Computed values

## bare Ir(111), surface Ir atom (bonded to 9 Ir, and to I of the adsorbate; level with the adsorbate-free surface's top heavy atom; one of 6 alike) beside reacted HfI4 (split into HfI3 (on Ir) and I (on Ir)), coverage 0.98 per nm²
PBEsol ΔSCF on r2SCAN+rVV10 geometries results
remark: its lab check passed, but had no case like this; other products may be lower
Ir 4f7/2 core-level binding energy relative to E$_{F}$ (calibrated against one experimental peak): 60.51 eV
binding energy offset of the iridium 4f7/2 photoemission peak from the substrate's own peak: -0.30 eV